DFT results

r²SCAN run on Ga5CuFeBa in C2/m, No. 12 (remark: doubtful: it includes the strain energy of another functional's geometry) finished: energy relative to the composition-weighted average of BaFe2Ga5 and BaCu2Ga5 in their Immm forms = -5.390 meV atom⁻¹